compound  space group  system  method  result
Pt3Pd13  No. 38  -  DFT-PBEsol  electronic density of states near the Fermi level (within about 0.4 eV) 1.654 states/eV per atom
Y5Al3C4  No. 127  silicon replacing carbon (Si_C) (next to 1 Al), 1 in 16  r2SCAN-L  electronic density of states near the Fermi level (within about 0.4 eV) 0.307 states/eV per atom
MgCdZnSe3  P63mc  (10-10) surface, 3.6 Å film  GAM  ionization potential 5.57 eV
WMo2S4Te2  No. 8  nanosheet, 2 layers  HSE06+D3  EA 3.66 eV